[LDA on r2SCAN+rVV10 geometries] free-standing (110) slab of monoclinic (P21/c) ZrO2 with 8 cation layers, no adsorbates (remark: not checked against measurements): surface energy γ (mean of both faces) = 1.56 J m⁻², energy with respect to the bulk monoclinic (P21/c) phase = 470.0 meV per cation, size of the vacuum-level shift from one face to the other = 0.00 eV
[LDA on r2SCAN+rVV10 geometries] a free-standing (111) film of 5 cation layers cut from monoclinic (P21/c) HfO2, at -1.5% biaxial strain, bare (remark: not checked against measurements): surface energy γ (mean of both faces, relative to the equally strained crystal) = 1.59 J m⁻², energy relative to the unstrained bulk monoclinic (P21/c) phase = 471.1 meV per cation, bulk energy difference ΔE (equally strained parent crystal minus unstrained monoclinic P21/c) = 2.7 meV per cation, size of the vacuum-level shift from one face to the other = 0.00 eV
[r2SCAN on r2SCAN+rVV10 geometries] a free-standing (110) film of 8 cation layers cut from tetragonal (P42/nmc) Hf0.5Zr0.5O2, indexed on a 3.6 × 3.6 × 5.2 Å cell, Hf and Zr in alternate planes, with 2 × (O replaced by 2 F) on each face per 26 Å² cell (remark: not checked against measurements; it may have no barrier to the lower form; only metastable): surface energy γ (mean of both faces, relative to the crystal and free HF and H2O at 0 K) = -1.56 J m⁻², energy with respect to the bulk monoclinic (P21/c) phase and isolated HF and H2O molecules at 0 K = -205.3 meV per cation, energy of the exchange reaction between the bare film and HF, evolving H2O, per O replaced by 2 F (negative if exothermic) = -2.720 eV, size of the vacuum-level shift from one face to the other = 0.07 eV